Calculated properties

RPBE gives CoTe2 (space group #58) a net magnetic moment of 0.12 μB/atom.
DFT-r2SCAN gives HfNiGe (space group F-43m) (on the lattice of HfNiSn) a net magnetic moment of 0.00 μB/atom.